Simulation summary

We ran DFT (r2SCAN) on GeHf5N8 in I-4 and found that its average volume per atom is 13 Å³/atom.